Computed values

## rhombohedral rubidium yttrium bismuth hydride (RbYBiH) (No. 160), on the lattice of RbInBiH
r²SCAN results
average nearest-neighbor distance: 2.500 Å
first-shell ⟨d⟩ at the Y site: 2.069 Å

## tetragonal cobalt nickel silicide (CoNi₂Si₃) (No. 123)
SevenNet-0 (machine-learned potential) results
remark: doubtful: it relaxed to a cell whose proportions differ from the given one's by over 8%
second-order elastic constant C44: 46.14 GPa
Hill-averaged Poisson ratio: 0.420

## trigonal PbHgSeTe (No. 156)
r²SCAN results
density ρ: 6.785 g cm⁻³
average nearest-neighbor distance: 2.840 Å
a-axis length: 4.487 Å
unit cell dimension c: 25.87 Å
Pb-site bond length averaged over the 4 nearest neighbours: 3.098 Å

## ZrNbCu2Sn4 (Cm), at 4 GPa
PET-OMAD-S (machine-learned potential) results
atomic volume: 18.2 Å^3/atom

## tetragonal gadolinium manganese ruthenium germanide (GdMnRuGe₂) (No. 119), +3% biaxial strain in the (001) plane, other dimensions held
GGA-PBEsol results
net magnetic moment μ: 0.88 μ_B/atom

## tetragonal Cs₂CuBrCl₆ (No. 139), +1.5% shear strain between [001] and [100]
r²SCAN results
average electron effective mass: 0.41 m_0

## delafossite LaCuO2 (R-3m), +1.6% biaxial strain in the (10-10) plane
MGGAC results
average electron effective mass: 0.77 m_0

## Fe4Rh (I4/m)
GGA-PBEsol results
remark: doubtful
MAE per atom (> 0 for easy axis): 0.056 meV/atom

## La2Y2PtCu3 (Cm)
r²SCAN results
density ρ: 7.455 g cm⁻³
average nearest-neighbor distance: 2.828 Å
a-axis length: 9.048 Å
lattice parameter b: 7.795 Å
unit cell dimension c: 11.55 Å
β angle of the conventional unit cell: 113.0 deg

## hexagonal Y-Fe-In compound Y₃FeIn₅ (No. 189)
MACE-MPA-0 (machine-learned potential) results
remark: not the ground state
second-order elastic constant C44: 52.89 GPa
Hill-averaged Poisson ratio: 0.282
longitudinal acoustic velocity (polycrystalline average): 3.902 km/s
transverse sound velocity vt of the polycrystalline aggregate: 2.150 km/s
Debye temperature from elastic constants: 247.0 K

## tetragonal Hf-Zr-Pt-Bi compound HfZr₂Pt₄Bi₄ (No. 121)
HSE results
remark: doubtful: two programs disagree under PBEsol
theoretical minimum direct band gap: 1.143 eV

## orthorhombic Ir-Ni-Cu-Ag compound Ir₂Ni₁₂CuAg (No. 65)
r²SCAN results
theoretical E_gap: 0.00 eV